Simulation summary

Crystal, System, Theory, Result
the transition state of the gas-phase protolysis Al(C2H5)(CH3O)2 + CH3OH → Al(CH3O)3 + C2H6, singlet path, ωB97X-D3(BJ), imaginary frequency ν‡ (absolute value) 1289 cm⁻¹; Al···H separation in the additional bonding contact between the reactants 1.79 angstrom; order of the additional aluminum-hydrogen bond between the two reacting species from Mayer analysis 0.14; sum of Hirshfeld atomic charges Σq over the fragment from reactant 1 -0.05 e
the transition state of the gas-phase silylation MoOCl3 + Si2Cl6 → MoO(SiCl3)Cl2 + SiCl4, doublet path, ωB97X-D3(BJ), imaginary frequency ν‡ (absolute value) 101 cm⁻¹; Mo···Cl separation in the additional bonding contact between the reactants 2.72 angstrom; order of the additional molybdenum-chlorine bond between the two reacting species from Mayer analysis 0.34; Mo···Si separation in the additional bonding contact between the reactants 3.01 angstrom; order of the additional molybdenum-silicon bond between the two reacting species from Mayer analysis 0.22; sum of Hirshfeld atomic charges Σq over the fragment from reactant 1 -0.05 e
transition state of the gas-phase ligand exchange Zr(N(CH3)2)4 + Si2H6 → ZrH(N(CH3)2)3 + CH3N(CH3)SiH2SiH3, singlet PES, ωB97X-D3(BJ), imaginary frequency ν‡ (absolute value) 60 cm⁻¹; Zr···Si separation in the additional bonding contact between the reactants 2.89 angstrom; order of the additional zirconium-silicon bond between the two reacting species from Mayer analysis 0.24; Zr···H separation in the additional bonding contact between the reactants 2.65 angstrom; order of the additional zirconium-hydrogen bond between the two reacting species from Mayer analysis 0.13; sum of Hirshfeld atomic charges Σq over the fragment from reactant 1 0.14 e
the transition state of the gas-phase abstraction Sc(N(CH3)2)3 + OH → Sc(CH3NCH2)(N(CH3)2)2 + H2O, doublet path, ωB97X-D3(BJ), imaginary frequency ν‡ (absolute value) 1189 cm⁻¹; Sc···O separation in the additional bonding contact between the reactants 2.12 angstrom; order of the additional scandium-oxygen bond between the two reacting species from Mayer analysis 0.52; sum of Hirshfeld atomic charges Σq over the fragment from reactant 1 0.13 e; integrated spin density on the atoms of reactant 1 0.92
transition state for the gas-phase ligand-exchange reaction RuOF4 + SiH2Cl2 → RuH(O)F3 + SiHCl2F, singlet PES, ωB97X-D3(BJ), imaginary frequency ν‡ (absolute value) 173 cm⁻¹; Ru···Si separation in the additional bonding contact between the reactants 2.97 angstrom; order of the additional ruthenium-silicon bond between the two reacting species from Mayer analysis 0.19; sum of Hirshfeld atomic charges Σq over the fragment from reactant 1 0.01 e
abstraction TS for Si(CH3)4(g) + CF3(g) → Si(CH2)(CH3)3(g) + CHF3(g), reaction path with 2S+1 = 2, ωB97X-D3(BJ), imaginary frequency ν‡ (absolute value) 1787 cm⁻¹; sum of Hirshfeld atomic charges Σq over the fragment from reactant 1 0.05 e; integrated spin density on the atoms of reactant 1 0.51
the transition state of the gas-phase ligand exchange SiH2I2 + AlI3 → SiHI3 + AlHI2, singlet path, ωB97X-D3(BJ), imaginary frequency ν‡ (absolute value) 70 cm⁻¹; Si···Al separation in the additional bonding contact between the reactants 3.02 angstrom; order of the additional silicon-aluminum bond between the two reacting species from Mayer analysis 0.12; sum of Hirshfeld atomic charges Σq over the fragment from reactant 1 -0.06 e
first-order saddle point on the gas-phase protolysis pathway from Ta(NH2)3I2 + NH3 to Ta(NH2)4I + HI, singlet PES, ωB97X-D3(BJ), imaginary frequency ν‡ (absolute value) 154 cm⁻¹; sum of Hirshfeld atomic charges Σq over the fragment from reactant 1 0.01 e